Computed values

Cu5AgAu6 in Immm
functional: DFT-r2SCAN
L*: 83
a*: 2
CIELAB b* (+ yellow, − blue): 13
colour coordinate C* (CIELAB): 13

Ag8Ga4Sr in I4/mmm, #139
functional: DFT-r2SCAN
L*: 89
a*: 0.00
CIELAB b* (+ yellow, − blue): 2
colour coordinate C* (CIELAB): 2

Ag6Se2F in C2/m
functional: DFT-r2SCAN
L*: 67
a*: 2
CIELAB b* (+ yellow, − blue): -2
colour coordinate C* (CIELAB): 3

LuZrSb in I4/mmm
functional: DFT-r2SCAN
L*: 71
a*: -1
CIELAB b* (+ yellow, − blue): 0.00
colour coordinate C* (CIELAB): 1

CaNPt in P4_2/mmc, #131
functional: DFT-r2SCAN
L*: 69
a*: 10
CIELAB b* (+ yellow, − blue): 11
colour coordinate C* (CIELAB): 15

ErBi in Fm-3m
functional: r²SCAN+rVV10
L*: 70
a*: 0.00
CIELAB b* (+ yellow, − blue): 0.00
colour coordinate C* (CIELAB): 0.00

InY in Pnma, #62
functional: DFT-r2SCAN
L*: 79
a*: -1
CIELAB b* (+ yellow, − blue): 4
colour coordinate C* (CIELAB): 4

Au4InSc2Zn in R-3m, #166
functional: DFT-r2SCAN
L*: 78
a*: 4
CIELAB b* (+ yellow, − blue): 10
colour coordinate C* (CIELAB): 11

AuBa2Ge3Pd4 in P-4m2, #115
functional: DFT-r2SCAN
L*: 77
a*: -1
CIELAB b* (+ yellow, − blue): 16
colour coordinate C* (CIELAB): 16

CuErGe in P6_3mc, #186
functional: DFT-r2SCAN
L*: 83
a*: -3
CIELAB b* (+ yellow, − blue): 9
colour coordinate C* (CIELAB): 9

IrLa2P4Rh3 in P-4m2, #115
functional: DFT-r2SCAN
L*: 73
a*: 4
CIELAB b* (+ yellow, − blue): 5
colour coordinate C* (CIELAB): 6

BaNiP in Cmce
functional: DFT-r2SCAN
L*: 69
a*: 7
CIELAB b* (+ yellow, − blue): 7
colour coordinate C* (CIELAB): 10

B4CaRu4 in P4_2/n, #86
functional: DFT-r2SCAN
L*: 75
a*: -2
CIELAB b* (+ yellow, − blue): -1
colour coordinate C* (CIELAB): 2

AlFe4V3 in Pmmm, #47
functional: DFT-r2SCAN
L*: 75
a*: 4
CIELAB b* (+ yellow, − blue): -2
colour coordinate C* (CIELAB): 4

Fe3Co in Pmma
functional: DFT-r2SCAN
L*: 78
a*: 1
CIELAB b* (+ yellow, − blue): 2
colour coordinate C* (CIELAB): 2

ScPd2Zn9 in R-3m
functional: DFT-r2SCAN
L*: 79
a*: 1
CIELAB b* (+ yellow, − blue): 0.00
colour coordinate C* (CIELAB): 1

TiRhPd2 in P4/mmm
functional: DFT-r2SCAN
L*: 86
a*: -4
CIELAB b* (+ yellow, − blue): 3
colour coordinate C* (CIELAB): 5

EuCdSn in P63mc
functional: DFT-r2SCAN
L*: 82
a*: -6
CIELAB b* (+ yellow, − blue): 3
colour coordinate C* (CIELAB): 6

AgF5K in C2/m, #12
functional: DFT-r2SCAN
L*: 68
a*: 1
CIELAB b* (+ yellow, − blue): 7
colour coordinate C* (CIELAB): 7

AgAl2Au4Y in R-3m, #166
functional: DFT-r2SCAN
L*: 85
a*: 1
CIELAB b* (+ yellow, − blue): 13
colour coordinate C* (CIELAB): 13

Sr2MgPd4Al3 in P-4m2
functional: DFT-r2SCAN
L*: 88
a*: -4
CIELAB b* (+ yellow, − blue): 10
colour coordinate C* (CIELAB): 11

Nb6Sn6Zr in P6/mmm, #191
functional: DFT-r2SCAN
L*: 77
a*: 1
CIELAB b* (+ yellow, − blue): 4
colour coordinate C* (CIELAB): 4

Al2Ba3Zn9 in Immm, #71
functional: DFT-r2SCAN
L*: 82
a*: 2
CIELAB b* (+ yellow, − blue): 0.00
colour coordinate C* (CIELAB): 2

ZnGa5Al2 in P-1
functional: DFT-r2SCAN
L*: 97
a*: 0.00
CIELAB b* (+ yellow, − blue): 0.00
colour coordinate C* (CIELAB): 0.00